DFT results

formula & space group & functional & remark & result \\
\hline
CsCdPO4 & P21 & r2SCAN & signs depend on the cell's orientation & electronic EO coefficient r52^el 0.34 pm/V; electronic EO coefficient r41^el 0.33 pm/V; electronic EO coefficient r61^el -0.37 pm/V; electronic EO coefficient r22^el 0.58 pm/V; electronic EO coefficient r43^el -0.05 pm/V; electronic EO coefficient r63^el 0.33 pm/V \\
ZnInAlTe4 & I-4 & r2SCAN and r2SCAN+rVV10 & signs depend on the cell's orientation & electronic EO coefficient r41^el 4.09 pm/V; electronic EO coefficient r63^el 4.09 pm/V; electronic EO coefficient r51^el -0.06 pm/V; electronic EO coefficient r13^el -0.06 pm/V \\
PtGeS & Pca2_1 & r2SCAN & signs depend on the cell's orientation & electronic EO coefficient r33^el 0.93 pm/V; electronic EO coefficient r51^el -0.33 pm/V; electronic EO coefficient r42^el -0.34 pm/V; electronic EO coefficient r13^el -0.34 pm/V; electronic EO coefficient r23^el -0.35 pm/V \\
Ca2La2MgTi3O12 & P1 & r2SCAN & signs depend on the cell's orientation & electronic EO coefficient r11^el 0.91 pm/V; electronic EO coefficient r12^el 0.07 pm/V; electronic EO coefficient r22^el 0.42 pm/V; electronic EO coefficient r62^el -0.01 pm/V; electronic EO coefficient r31^el 0.15 pm/V; electronic EO coefficient r42^el 0.25 pm/V \\
3R-molybdenum(IV) telluride & R3m & r2SCAN and r2SCAN+rVV10 & signs depend on the cell's orientation & electronic EO coefficient r33^el 2.72 pm/V; electronic EO coefficient r51^el 0.16 pm/V; electronic EO coefficient r22^el -0.19 pm/V; electronic EO coefficient r13^el 0.07 pm/V \\
scandium orthoniobate & Pnc2 & r2SCAN & signs depend on the cell's orientation & electronic EO coefficient r42^el 0.60 pm/V; electronic EO coefficient r33^el 0.60 pm/V; electronic EO coefficient r23^el 0.54 pm/V; electronic EO coefficient r51^el 0.39 pm/V; electronic EO coefficient r13^el 0.35 pm/V \\
ordered AgTe0.5SeS0.5 & Cc & r2SCAN and r2SCAN+rVV10 & signs depend on the cell's orientation & electronic EO coefficient r33^el -4.19 pm/V; electronic EO coefficient r31^el 7.23 pm/V; electronic EO coefficient r23^el -0.98 pm/V; electronic EO coefficient r13^el -1.58 pm/V; electronic EO coefficient r53^el 6.38 pm/V; electronic EO coefficient r42^el -1.09 pm/V \\
bismuth tellurium chloride & P6_3mc & r2SCAN and r2SCAN+rVV10 & signs depend on the cell's orientation & electronic EO coefficient r51^el -0.08 pm/V; electronic EO coefficient r33^el -3.29 pm/V; electronic EO coefficient r13^el -0.04 pm/V \\